First-principles data

compound	symmetry	method	atomic volume [Å³/atom]
K2NaCl3	I4/mmm	PBE+D3(BJ)	27.9
TaTi₂CoSi₄	Pmmm	MS2	13.9